Computed values

Within r²SCAN, an O atom (bonded to 1 In and 2 Ga; 3.28 Å from the defect) at interstitial H (charge -1; as a hydroxyl; nearest metals Ga at 2.5 Å, In at 2.5 Å, Ga at 2.6 Å, Ga at 3.0 Å and Ga at 3.0 Å) in amorphous phase of In-Ga-Zn-O with 2:3:1 cation stoichiometry (remark: such values missed their lab check; a learned potential made the glass; it may ionize in a larger cell; metals trap two of the electrons, and in HSE06 such forms are almost never as stable as charge +1) is found to have a ¹⁷O NMR quadrupolar coupling parameter C_Q of 5.16 MHz and a η_Q of 0.56. Within rev-vdW-DF2//r2SCAN+rVV10, the etch step (*O)2SiCl2 + HCl(g) → (*O)SiCl3 + *OH (HCl breaking the Si-O back bond; once the site has reacted with 1 HCl) on OH-terminated amorphous SiO2 (4.1 OH nm⁻²) (1.45 nm² slab cell, reaction at the Si with starting bonds of 1.60 and 1.61 Å to O and 2.03 and 2.04 Å to Cl, of which the 1.61 Å one is cleaved) (remark: not checked against measurements; one patch of a glass that a learned potential made; one site of one small amorphous model; the surface is metastable, as it has a lower form) is found to have a reactant adsorption energy (negative if bound) of -0.40 eV and an energy of reaction (infinitely separated reactants to product) of -0.18 eV. The H_i–Ge_Si complex in beta-Si3N4 (space group No. 176) (charge 0, spin 1/2, about Cs symmetry, nucleus: Ge with 3 N at 1.85 to 1.88 Å, part of the defect and with the most spin) was studied in HSE (remark: this charge is never the stable one; the isotropic part lacks core polarization), where its isotropic ⁷³Ge hyperfine constant equals -552 MHz and its b(⁷³Ge) (hyperfine tensor with A∥ = a + 2b) equals -21.6 MHz. an interstitial H2 molecule in a-InGaZnO of composition In:Ga:Zn = 1:2:1 (averaged over sites lining the voids) was studied in HSE06 (relaxed in HSE06) (remark: a learned potential made the glass; not checked against measurements), where its lowest single-hop barrier for H2 dissociation into a metal-bound H and a hydroxyl in charge state 0 equals 0.55 eV and its E_mig of the lowest-barrier single jump of H2 at q = 0 equals 0.95 eV. the product complex of the gas-phase ligand exchange SiCl4 + Al(C2H5)3 → SiCl3CH2CH3 + Al(C2H5)2Cl (singlet) was studied in PBE0-D3(BJ)//ωB97X-D3(BJ) (remark: not checked against measurements), where its 298 K enthalpy referenced to the isolated reactants equals -153.4 kJ/mol. Within r2SCAN+rVV10, one Ne atom in fluorosilicate glass (SiOF) with 7% F (modelled as Si36F8O68) (at one cell's bottleneck, centred 2.44 Å from the nearest atom of the undisturbed glass, closest contact Ne to F 2.61 Å) (remark: the glass is a bond-switching model; the top is approximate, as no saddle converged) is found to have a length of the activated jump of 3.9 Å, a max. net displacement of a matrix atom in the diffusion jump of 0.2 Å, a single-jump E_a from the less stable side (coarser settings) of 0.06 eV and a single-hop migration barrier from the deeper site (coarser settings) of 0.09 eV. Within rev-vdW-DF2, Mo(PF3)4(ads) → Mo(PF3)3(ads) + PF3(ads) on Mo(110) (remark: an earlier saddle may be higher) is found to have a stretched Mo-F bond length in the TS geometry (bond breaking) of 2.69 Å, an imaginary frequency of the transition state (magnitude, rigid slab) of 44 cm^-1, a net atomic Bader charges summed over the adsorbate in the transition state of -1.06 e and a ZPE difference between transition state and initial state of 0.00 eV. the B + Cu system (two neutral atoms in free space) (most stable electronic state found, E = 0 for the dissociated atoms) was studied in scalar-relativistic Hartree-Fock (remark: not checked against measurements), where its V(r = 0.1 Å) equals 10240.6 eV, its V(r = 0.125 Å) equals 7124.5 eV, its V(r = 0.15 Å) equals 5174.2 eV, its V(r = 0.2 Å) equals 2942.5 eV, its V(r = 0.25 Å) equals 1803.6 eV and its V(r = 0.3 Å) equals 1179.5 eV. (cyclopentadienyl)trimethoxohafnium adsorbed on a full inhibitor layer of butanethiol (bound by BuSH → C4H9S* + ½ H2; 5.7 per nm²) on bare Ru(0001) (1.57 nm² cell, gas at 10 Pa) was studied in transition-state theory on r2SCAN+rVV10 (remark: not checked against measurements; with estimated vibrations), where its log₁₀ of the equilibrium fractional surface coverage of the undissociated molecule at 250 °C, reactions excluded equals -10.0. Within RPBE//rev-vdW-DF2, AlH(CH3)2F(ads) + TiF3(ads) → Ti(CH3)F3(ads) + AlH(CH3)F(ads) on Al-terminated γ-TiAl(110) (remark: this method puts whole depositions too far uphill; may include the slab's own magnetism) is found to have a ΔE of reaction with adsorbates at infinite separation of -0.29 eV. Within r2SCAN+rVV10, Pca2₁ Hf0.5Zr0.5O2 with Sc on 6.25% and Ta on 6.25% of the cation sites (zero pressure, one Hf14Zr14Sc2Ta2O64 SQS) (remark: not checked against measurements) is found to have a unit-cell parameter a of 5.240 Å, a b-axis length of 5.025 Å and a c-axis length of 5.052 Å. gaseous WO2Et2 (name: diethyldioxotungsten) was studied in ωB97M-V without VV10//ωB97X-D3(BJ) (remark: not checked against measurements), where its electronic contribution to the mean static polarizability equals 14.2 Å³.